DFT results

[DFT-r2SCAN] InAgAuCa (F-43m): average DOS within approximately ±0.2 eV of the Fermi level = 0.387 states/eV per atom, ⟨vF⟩ = 9.076 10⁵ m/s